DFT results

r2SCAN predicts that Te on C's site in C (Fd-3m) (remark: this charge state isn't settled) has a distance from the Te atom to its nearest neighbour, C (charge +2) of 1.86 Å, a displacement of the Te atom from the lattice site (charge +2) of 0.01 Å, a distance from the Te atom to its nearest neighbour, C (charge +1) of 1.89 Å, a displacement of the Te atom from the lattice site (charge +1) of 0.14 Å, a distance from the Te atom to its nearest neighbour, C (charge -1) of 1.98 Å and a displacement of the Te atom from the lattice site (charge -1) of 0.57 Å.